DFT results

* otherwise H-terminated Si(001)-(2×1) with rebonded SB steps, reaction BCl3(g) → BCl2* + Cl* (dissociative adsorption) at the two atoms of the upper terrace's last dimer (bare Si and bare Si), surface cell area 4.73 nm²: r2SCAN+rVV10 (remark: a bare dimer is flat rather than buckled in some state) ΔE<sub>ZPE</sub> of the intrinsic activation barrier (adsorbed state → TS) -0.01 eV, ΔZPE of the transition state relative to the separated reactants -0.01 eV, ΔE<sub>ZPE</sub> of adsorption, prior to reaction 0.00 eV, zero-point vibrational contribution to the energy of reaction, with the separated reactants as the zero of energy and the product as the final state 0.03 eV